DFT results

PBE0-D3(BJ)//ωB97X-D3(BJ) gives gaseous ZnEt2(OMe2) (name: (dimethyl ether)diethylzinc) (remark: not checked against measurements; more diffuse functions might bind the anion more; the ion is at best metastable) an E(neutral) − E(anion) at the optimised anion geometry (weakly bound fragments) of 0.30 eV.
optB88-vdW//rev-vdW-DF2 predicts that CNCO* → CN* + CO* on Co(0001) (remark: the same calculation in rev-vdW-DF2 missed its lab check) has a forward barrier E_a,fwd, referenced to the adsorbed reactant of 0.45 eV.
r2SCAN+rVV10 gives vacancy-compensated Al-doped Hf0.75Zr0.25O2 (monoclinic, P21/c) with 12.5% Al on cation sites and 3.12% vacancies on O sites (stress-free, Hf21Zr7Al4O62 SQS supercell, one configuration) a crystallographic density of 8.382 g/cc and an ω_eff of the polar phonons of 338 cm⁻¹.
r2SCAN on HSE06 geometries gives Li_Zn–F_O in monoclinic InGaZnO4 (indium gallium zinc oxide) [P2/m] (Ga and Zn ordered in rows, charge +1, spin 1/2, on the O site with 3 In and 1 Zn at a mean 2.12 Å, about Cs symmetry, nucleus: O with 2 Ga at 1.91 to 2.09 Å and 2 Zn at 1.98 to 2.02 Å, 2.69 Å from the atom with the most spin, mean of 2 alike) (remark: in a test radical the isotropic part was over 25% off the all-electron value) a Fermi contact hyperfine coupling a_iso of ¹⁷O of -3.86 MHz and an anisotropic ¹⁷O hyperfine coupling constant b (A∥ = a + 2b) of -7.54 MHz.
r2SCAN on HSE06 geometries gives O_C–N_C in 4H-carborundum (4H polytype, charge 0, spin 1/2, on the hexagonal site of C and the quasi-cubic site of C, about Cs symmetry, nucleus: N with 3 Si at 1.78 to 1.79 Å, part of the defect, 2.73 Å from the atom with the most spin) (remark: this charge is never the stable one) a ¹⁴N quadrupole coupling constant e²qQ/h of -2.07 MHz and a N↑ − N↓ in the atom's Voronoi cell of 0.077 electrons.
ωB97M-V//r2SCAN+rVV10 gives the reaction O-H* + HfCpCl3 → O-Hf(C5H5)Cl2* + HCl (HfCpCl3 = trichloro(cyclopentadienyl)hafnium) at a full inhibitor layer of (dimethylamino)trimethylsilane (bound by SiMe3(NMe2) + H* → SiC3H9* + C2H7N; 2.8 per nm²) on amorphous SiO2 film surface with an areal OH density of 4.1/nm² (A = 1.45 nm² per cell) (remark: not checked against measurements; one patch of a glass that a learned potential made; the slab has a lower form) an E_TS relative to the separated reactants of 1.37 eV, an activation barrier relative to the adsorbed state of 2.06 eV, a ΔE_TS = E_TS(with inhibitor) − E_TS(without inhibitor), best site on each surface of 1.72 eV, a reaction energy from the separated reactants to the adsorbed products of 0.85 eV and a ΔE, separated reactants → separated products of 0.69 eV.
DD-RSH-CAM predicts that Cu_i in anatase (titanium(IV) oxide) (remark: a lower state may be missing; this method missed its lab check on levels) has a full width at half maximum of the emission band at 300 K for electron capture at charge +3 of 0.83 eV.
transition-state theory on optB88-vdW//r2SCAN+rVV10 predicts that HfCl4 adsorbed on a full inhibitor layer of (dimethylamino)trimethylsilane (bound by SiMe3(NMe2) + H* → SiC3H9* + C2H7N; 2.5 per nm²), less one molecule per cell, on amorphous Si2N2O surface terminated with 1.7 NH2, 3.4 OH and 3.4 NH groups per nm² (A = 1.18 nm² per cell) (remark: not checked against measurements; one patch of a glass that a learned potential made; the slab has a lower form; with estimated vibrations) has an activation energy of non-dissociative desorption at 250 °C (Arrhenius) of 1.05 eV, a log10 k_des (k_des in s⁻¹) for desorption of the intact molecule at 150 °C of 5.9, a log10 k_des (k_des in s⁻¹) for desorption of the intact molecule at 250 °C of 8.3 and a log10 k_des (k_des in s⁻¹) for desorption of the intact molecule at 350 °C of 9.9.